Hg2ZnSe3 (mercury zinc selenide) in No. 9 / HSE / theoretical band gap 0.58 eV
ScNi3Si2 (scandium nickel silicide) in No. 12 / r²SCAN (remark: the magnetic order is undecided) / net magnetic moment 0.04 μB per atom